DFT (r2SCAN) predicts that Cu1 Na1 S3 Zr1 (Cmcm, No. 63) has a formation energy of -1.4 eV/atom.
r²SCAN+rVV10 gives K2 Pb1 S3 (Cc, No. 9) (spin-restricted) a formation energy of -0.9 eV/atom.
DFT (r2SCAN) gives Ba1 Ge3 Ir1 (I4mm, No. 107) a formation energy of -0.6 eV/atom.
DFT (r2SCAN) gives As2 Fe1 K1 (P21/m, No. 11) a formation energy of -0.4 eV/atom.
DFT (r2SCAN) predicts that Al1 Hf2 Li1 N4 (I-4m2, No. 119) (spin-restricted) has a formation energy of -1.5 eV/atom.
DFT (r2SCAN) predicts that Al1 Co1 Cu1 Sc1 (F-43m, No. 216) has a formation energy of -0.4 eV/atom.
HSEsol predicts that Nb1 S4 (P-1, No. 2) has a formation energy of -0.8 eV/atom.
r²SCAN+rVV10 predicts that Mn1 Rh1 Sb1 (F-43m, No. 216) has a formation energy of -0.4 eV/atom.
hybrid DFT (HSE06) gives Lu6 O18 Sc5 Tl1 (Pc, No. 7) a formation energy of -3.4 eV/atom.
r²SCAN+rVV10 gives Be1 Cl5 Rb3 (Fm-3m, No. 225) a formation energy of -2.1 eV/atom.
PBE0 predicts that lead fluoride (PbF2) (P4/nmm, No. 129) has a formation energy of -2.4 eV/atom. In experiments on PbF2 (phase not stated), the formation enthalpy is -677 kJ/mol, or -2.34 eV/atom (298 K).
r²SCAN0 predicts that boron oxyfluoride (BOF) (I-4, No. 82) has a formation energy of -2.8 eV/atom. In the lab, B3O3F3 (phase not stated) shows a formation enthalpy of -2454 kJ/mol (298.15 K, solution calorimetry).